Compound	Space group	System	Theory	Remark	Result
tetragonal HfGeO4 (hafnium germanate)	P-4m2	-	PBE	doubtful	orientationally averaged effective hole mass (harmonic average) 1.687 mₑ
orthorhombic Ag8S	Immm	initial space group Imm2	LDA	-	electronic density of states near the Fermi level (within about 0.2 eV) 0.185 states/eV per atom; ΔE (vs. Immm phase) 0.000 meV atom⁻¹
rhombohedral AgGaO2 (silver gallium oxide)	R3m	-	PBEsol	-	ΔE (vs. I-42d phase) -32.32 meV atom⁻¹
half-Heusler AuMnSn	-	-	PET-OMat-S (machine-learned potential)	-	atomic volume 21 Å3/atom
hexagonal MgZnGeSb2	P-6m2	at p = 1 GPa	r2SCAN	-	relative volume variation -2.345 %
orthorhombic PtNiGeSi	Pmc21	-	r2SCAN	-	electronic density of states near the Fermi level (within about 0.2 eV) 0.233 states/eV per atom
WGe2SiO8	Cmm2	-	PET-MAD-S 1.6 (machine-learned potential)	-	G_Hill 134.8 GPa; Young's modulus E in the Hill approximation 338.6 GPa
trigonal Co3Cu4Pt	P3m1	-	WC	-	theoretical VBM–CBM gap 0.0 eV